When the band of the symmetric C-H stretch of CH3 bonded to N (the higher in wavenumber of 2 such; one mode per cell) at the reacting site after the step Hf(NEtMe)4 → Hf(NEtMe)3* + NEtMe* on clean Si(100)-p(2×2) with buckled dimers (1.2 nm² per periodic cell) is calculated with r²SCAN+rVV10 (remark: the product may have lower forms), the ν̃_harm is 2986 cm-1, the Morse-estimated fundamental ν_01 is 2853 cm-1 and the harmonic freq. (deuterated, H → D) is 2145 cm-1.
We ran GGA-PBEsol on the band of the N-H stretch of NH bonded to Hf and N (one mode per cell) at the reacting site after the step O-HfCl3* + N2H4 → O-HfCl2(NHNH2)* + HCl (earlier: HfCl4 binds at O-H and loses Cl as HCl) on α-cristobalite SiO2(101) with 4.9 single silanols per nm² (1.6 nm² cell) (remark: such values missed their lab check in r2SCAN+rVV10; the product may have lower forms) and found that its ν̃_harm is 3400 cm-1.